DFT results

Zr6ZnBi2 (P-62m); WC; calculated band-gap energy: 0.00 eV
CoRuMo (P63/mmc), +2.25% uniaxial strain along [1-100], other dimensions held; MACE-MPA-0 (machine-learned potential); ΔE vs. the undeformed cell: 8.646 meV/atom; applied uniaxial stress (σ > 0 for tension): 8.867 GPa
ZrSn2S6 (P-3m1), on the lattice of ZrSn2Se6; r²SCAN+rVV10; calculated minimum vertical band gap: 1.816 eV
Ge2SnSe2Te2 (C2/m); r²SCAN+rVV10 (remark: doubtful: it relaxed to a cell whose proportions differ from the given one's by over 8%); volume: 28.1 Å³ per atom